First-principles data

ScAl in Pm-3m, cubic, antisite disorder, S = 0.00 on a scale from 0 (random) to 1 (ordered), ferromagnetic start, no lattice vibrations, directional average | r2SCAN + Kubo-Greenwood on PBEsol geometries (remark: not checked against measurements; the lattice partly rebuilt itself on relaxing; a cell changed shape, which a film might not allow; this functional tends to overestimate metals' moments; relaxed without spin) | ρ0↑ (↑ = spin parallel to the starting moments) 370 uOhm cm | spin-down residual resistivity (spin antiparallel to the initial moments) 360 uOhm cm
Al3Ti in I4/mmm, antisite disorder, D022 structure, long-range order parameter 0.50, where 1 is ordered and 0 random, begun with parallel moments, atoms at rest, averaged over directions | r2SCAN + Kubo-Greenwood on PBEsol geometries (remark: not checked against measurements; a cell changed shape, which a film might not allow; this functional tends to overestimate metals' moments; relaxed without spin) | ρ0↑ (↑ = spin parallel to the starting moments) 300 uOhm cm | spin-down residual resistivity (spin antiparallel to the initial moments) 290 uOhm cm
Mo in Im-3m, cubic, randomly placed Mn atoms on Mo sites, 12.0 per 100 host sites, ferromagnetic initial configuration, static lattice, directionally averaged | r2SCAN + Kubo-Greenwood on PBEsol geometries (remark: functionals differ widely on it; from only two cells; some moments ended antiparallel, which may not be the lowest order; this functional tends to overestimate metals' moments) | ρ0↑ (↑ = spin parallel to the starting moments) 100 uOhm cm | spin-down residual resistivity (spin antiparallel to the initial moments) 34 uOhm cm
structurally amorphous Co35W65, melt-quench structure, initially aligned spins, no thermal disorder | LDA + Kubo-Greenwood on PBEsol geometries (remark: the same calculation in PBEsol missed its lab check on glasses; not fully relaxed; a learned potential made the glass) | channel-resolved ρ0, spin parallel to the initial moments 240 uOhm cm | spin-resolved residual resistivity, spin antiparallel to the initial moments 240 uOhm cm